Calculated properties

crystal & symmetry & theory & net magnetic moment μ [Bohr magnetons per atom] \\
\hline
Cu2Ti3W(PO4)6 & P1 & r2SCAN+U & 0.06 \\
GeLa$_2$Si & Amm2, #38 & DFT (r2SCAN) & 0.00 \\
Fe$_5$HfTi$_4$ & P4/mmm, #123 & DFT (r2SCAN) & 0.00 \\
Fe$_2$V$_{13}$ & P$\bar{1}$, #2 & DFT (r2SCAN) & 0.15 \\